Simulation summary

Crystal	Space group	measured	Functional	Result
V-Fe-Ni-Pt compound VFeNiPt	No. 119	-	r²SCAN	3d-projected electron count per V site in the occupied bands 3.9; normalized first moment of the occupied V 3d projected density of states about E_F -2.21 eV; 3d-projected electron count per Fe site in the occupied bands 6.6; normalized first moment of the occupied Fe 3d projected density of states about E_F -3.12 eV; 3d-projected electron count per Ni site in the occupied bands 8.8; normalized first moment of the occupied Ni 3d projected density of states about E_F -2.06 eV
tantalum telluride (TaTe5)	No. 63	-	r2SCAN+rVV10	worst-axis resistivity scaling figure of merit ρ_0 × λ 252 ×10⁻¹⁶ Ω m²
Cs3SnPSe7	No. 2	band gap = 2.09 eV (triclinic)	r2SCAN+rVV10	calculated band-gap energy 1.9 eV
Mg2Ni3Ge	R-3m	-	r²SCAN	calculated band-gap energy 0.0 eV